First-principles data

crystal & space group & theory & result \\
\hline
monoclinic Ag3InGa2S6 & C2/m, #12 & r2SCAN & highest zone-centre vibration of the computed cell 393.0 cm⁻¹; energy of mixing from AgGaS2 and AgInS2 in the R-3m structure 7.751 meV/atom \\
rhombohedral BeZnSe2 & R3m, #160 & r2SCAN & highest zone-centre vibration of the computed cell 510.6 cm⁻¹ \\